First-principles data

| crystal | symmetry | method | remark | energy relative to the composition-weighted average of Ta3B4 and Nb3B4 in their Immm forms [meV per atom] |
|---|---|---|---|---|
| Ta3Nb3B8 | P-1 | RPA@r²SCAN | - | 3.710 |
| Ta2NbB4 | P1, triclinic | RPA@r²SCAN | - | 2.276 |
| TaNb5B8 | C2 | HSE03+SOC | doubtful: it includes the strain energy of another functional's geometry | -4.026 |